Calculated properties

r2SCAN+rVV10 predicts that an N atom (bonded to 2 C and Zr, and to Al of the surface) of intact adsorbed Zr(NMe2)4 on amorphous Al2O3 bearing 7.2 OH groups per square nanometer (0.45 nm⁻² coverage) (remark: one small patch, and a learned potential made the glass; the surface is metastable, as it has a lower form; at best metastable, as a reacted form is lower) has a bond length N-C of 1.47 Å, a bond length N-Zr of 2.32 Å, a bond length N-Al (to the surface) of 1.95 Å and a height above the adsorbate-free surface's top heavy atom of 0.1 Å.
r2SCAN+rVV10 predicts that an N atom (bonded to C and Mo, and to Ru of the surface) of intact adsorbed Mo(NtBu)2(NMe2)2 on pristine Ru(0001) (0.63 nm⁻² coverage) (remark: partly dissociated, with a bond stretched by over 18%) has a bond length N-C of 1.47 Å, a bond length N-Mo of 1.91 Å, a bond length N-Ru (to the surface) of 2.02 Å and a height above the adsorbate-free surface's top heavy atom of 2.1 Å.